Computed values

| compound | space group | theory | θD from elastic constants [K] |
|---|---|---|---|
| Y2IrSi2 | C2/m | DFT (PBEsol) | 392.2 |
| ordered BaAl0.25In0.75SnH | P3m1 | MACE-MPA-0 (machine-learned potential) | 229.9 |